compound	symmetry	functional	result
ScHBrCl	P6₃mc	HSE06	computed E_g^dir 3.96 eV
Mo6MnRu	R-3m	a learned potential, on a structure that the potential relaxed and DFT didn't	volume of the MLFF-optimized structure without DFT optimization 14.98 Å³ per atom; MLIP formation energy (MLIP-relaxed structure, no DFT relaxation) 0.090 eV atom⁻¹; MLIP energy above competing phases (MLIP-relaxed structure, no DFT relaxation) 104 meV atom⁻¹
CoMgCl₄	P2/m	r2SCAN+U	crystallographic density D_x 2.74 g/cm^3; formation energy ΔE_cp relative to the most competing phases 2 meV atom⁻¹
Sn₄Pd₃Co	Pm	r²SCAN	magnetization M 0.00 μB/atom
V₂SiO₄	Fd3̄m	PBE	maximum local magnetic moment 1.78 Bohr magnetons; magnetisation μ_0M 0.00 T; FM stabilisation energy against the most favourable competing order -332 meV per magnetic atom
Ca7Mn3F20	R-3m	r2SCAN+U	volume 12.8 Å³ per atom
IrSr₂H₅	I4mm	HSE06	computed E_g^dir 1.26 eV
SnVTi	Pnma	r²SCAN	magnetization M 0.00 μB/atom